## W at the (530)[001] Σ17 symmetric tilt GB in bcc Mo, substituting on the most compressed Mo site, one solute atom per 0.87 nm²
r²SCAN results
remark: this method missed its lab check
solute binding energy relative to a substitutional site in bulk Mo, negative if bound: 0.12 eV

## niobium at the coincidence-lattice interface of molybdenum (110) with the nitrogen-terminated (111) face of TiN, one solute atom per 0.98 nm², matched at 14:13 surface cells, rotated by 0.8°, TiN strained by 0.2% and -2.7%
RPBE results
remark: not checked against measurements; an idealized interface, with no sites tried inside the TiN
energy change on moving the solute from a substitutional site in bulk Mo to the most stable segregation site: -0.63 eV

## Al at the coincidence boundary between Mo (110) and hexagonal wurtzite AlN (000-1) terminated by N, one solute atom per 0.84 nm², matched at 6:5 surface cells, rotated by 19.5°, AlN strained by 1.4% and -0.6%
RPBE results
remark: not checked against measurements; an idealized interface, with no sites tried inside the AlN
energy change on moving the solute from a substitutional site in bulk Mo to the most stable segregation site: -0.21 eV

## Al at the Mo(110)/Ru(0001) coincidence interface, one solute atom per 1.05 nm², matched at 15:16 surface cells, rotated by 24.7°, Ru strained by 3% and 0.9%
PBEsol results
remark: not checked against measurements; an idealized interface, with no sites tried inside the Ru
energy change on moving the solute from a substitutional site in bulk Mo to the most stable segregation site: -0.22 eV